Simulation summary

With SevenNet-l3i5 (machine-learned potential), we obtain for WSeO6 (R-3) an excess enthalpy over a mechanical mixture of R-3c WO3 and R-3c SeO3 of 6.285 meV/atom.